Calculated properties

1. near-interfacial O_i defect in an a-HfO$_2$/a-Al$_2$O$_3$ stack, 3.1 Å from interface 1 in a-HfO$_2$, coordinated by 2 Hf and 1 O in the +2 charge state and by 3 Hf in the -2 charge state: TASK (remark: one site in one model; shallow levels aren't counted; includes a wider rearrangement of the stack; the defect moves or rebonds away from this site) stable charge with the Fermi level at the VBM of amorphous HfO2 0.00 e, stable charge with the Fermi level at the CBM of amorphous HfO2 -2 e